Calculated properties

DD-PBE0 on HSE06 geometries gives a vacancy on the O sublattice adjacent to a substitutional Hf impurity at the Y site (V_O–Hf_Y) in C-type O3Y2 (charge 0, spin 1/2, on the Y site with 6 O at a mean 2.28 Å, about C1 symmetry, nucleus: Y with 5 O at 2.27 to 2.34 Å, 3.92 Å from the atom with the most spin) (remark: hardly checked against measurements for such a metal; the orbital term is left out, and may be large; the isotropic part lacks core polarization) a ⁸⁹Y Fermi contact coupling a_iso of -63.8 MHz and an anisotropic ⁸⁹Y hyperfine parameter b (A∥ = a + 2b) of -3.09 MHz.